Calculated properties

silica (SiO2) (Pna21), (100)-oriented surface, 10.2-Å-thick slab; LDA; conduction band minimum below the vacuum level 4.95 eV; vs observed: SiO2 (amorphous): electron affinity 0.9 eV (298 K)
ordered MoS0.5Te1.5 (P-3m1), In on the Mo site (In_Mo) (next to 6 Te), 1 out of 12; SevenNet-0 (machine-learned potential) (remark: doubtful: it includes the strain energy of another functional's geometry); ΔE_sub 1.54 eV
MnP-type palladium monosilicide (Pnma); PBEsol; E_f -0.63 eV per atom; vs observed: formation enthalpy -54 kJ/mol, or -0.28 eV/atom
hexagonal diamond tin (0001), 18.9 Å slab, dangling bonds saturated with H; PBEsol; workfunction 4.41 eV
LiAg (R-3m), In on the Li site (In_Li), 1 out of 16; PBE; ΔE_sub -0.18 eV
lanthanum disilicate (La2Si2O7) (P21/m), N on the O site (N_O) (site 4 of 5), 1 out of 28; PBEsol; ΔE_sub 5.60 eV
WMoS2Se2 (Cm); r2SCAN; orientationally averaged effective hole mass (harmonic average) 0.731 mₑ
germanium (Ge) (Cmcm), (001)-oriented surface, 19.8 Å slab, dangling bonds saturated with H; HSE06@PBE (remark: doubtful: the step to a band edge, which was taken from another method's bands, may not hold here); conduction band minimum below the vacuum level 3.75 eV